Computed values

With rigid-ion Morse (force field), we obtain for Al₂ZrO₅ [Cmcm] a volume per atom of 11.2 Å³ per atom.